First-principles data

## ferroelectric lithium metatantalate [R3c], Co-for-Li substitution
r2SCAN with HSE06 band edges results
remark: a further charge may be stable; the carriers may be the host's own; a charge may not be stable; this method missed its lab check
most positive stable charge: 5 e